DFT results

CaCuF$_{6}$ (space group R$\bar{3}$), -1.6% equibiaxial strain in (0001); r2SCAN (remark: doubtful: the average over energy may be far from the value at the Fermi level itself, and can even change the other way); density of states within about 0.2 eV of the Fermi level 0.630 states/eV per atom